Calculated properties

With transition-state theory on optB88-vdW//r2SCAN+rVV10, we obtain for the reaction Si-H* + Hf(MeCp)2Me(OMe) → Si-Hf(MeCp)2(OMe)* + CH4 (Hf(MeCp)2Me(OMe) = methoxo(methyl)bis(methylcyclopentadienyl)hafnium) on α-cristobalite SiO2(101) with 4.9 Si-H per nm² (1.63 nm² cell, gas at 10 Pa) (remark: r2SCAN+rVV10 missed its lab check on sticking probabilities; with estimated vibrations) a log10(net TOF / s⁻¹) at 150 °C, without competing reactions of -16.5, a log10(net TOF / s⁻¹) at 250 °C, without competing reactions of -14.2, a log10(net TOF / s⁻¹) at 350 °C, without competing reactions of -12.6 and a log10(net TOF / s⁻¹) at 450 °C, without competing reactions of -11.4.

Calculations on the reaction [C6H17N2Si]* + CoCp2 → C5H5* + [C6H17N2Si]Co(C5H5)* (CoCp2 = bis(cyclopentadienyl)cobalt) at a full inhibitor layer of bis(dimethylamino)dimethylsilane (bound by SiMe2(NMe2)2 → SiC6H17N2* + ½ H2; 1.9 per nm²) on pristine Ru(0001) (A = 1.57 nm², P = 10 Pa) with transition-state theory on optB88-vdW//r2SCAN+rVV10 (remark: not checked against measurements; from a constrained structure, not a true saddle; the final products' energy is unknown; with estimated vibrations) yield a log10(net TOF / s⁻¹) at 150 °C, without competing reactions of -23.3, a log10(net TOF / s⁻¹) at 250 °C, without competing reactions of -19.0 and a log10(net TOF / s⁻¹) at 350 °C, without competing reactions of -16.1.

Calculations on the reaction O-H* + Hf(OtBu)4 → O-Hf(OtBu)3* + tBuOH (Hf(OtBu)4 = tetrakis(tert-butoxo)hafnium) at a full inhibitor layer of (dimethylamino)trimethylsilane (bound by SiMe3(NMe2) + H* → SiC3H9* + C2H7N; 2.5 per nm²) on amorphous HfO$_2$ surface bearing 6.7 OH groups per nm² (A = 1.19 nm², P = 10 Pa) with transition-state theory on r2SCAN+rVV10 (remark: not checked against measurements; a surface atom is drawn up, over an unknown barrier; an unconfirmed saddle; crowded by its periodic images; one patch of a glass that a learned potential made; the top may be a constrained point on the way into the layer; with estimated vibrations) yield a log10(net TOF / s⁻¹) at 150 °C, without competing reactions of -12.5, a log10(net TOF / s⁻¹) at 250 °C, without competing reactions of -11.4 and a log10(net TOF / s⁻¹) at 350 °C, without competing reactions of -10.6.

Calculations on the reaction MoCl5 → MoCl4* + Cl* at a full inhibitor layer of benzoic acid (bound by PhCOOH → C7H5O2* + ½ H2; 2.0 per nm²) on pristine W(110) (A = 1.48 nm², P = 10 Pa) with transition-state theory on r2SCAN+rVV10 (remark: not checked against measurements; the inhibitors move aside, over an unknown barrier; the product can fall back, so it assumes a further step that takes 1 s; with estimated vibrations) yield a log10(net TOF / s⁻¹) at 250 °C, without competing reactions of -2.8, a log10(net TOF / s⁻¹) at 400 °C, without competing reactions of -2.6 and a log10(net TOF / s⁻¹) at 550 °C, without competing reactions of -4.5.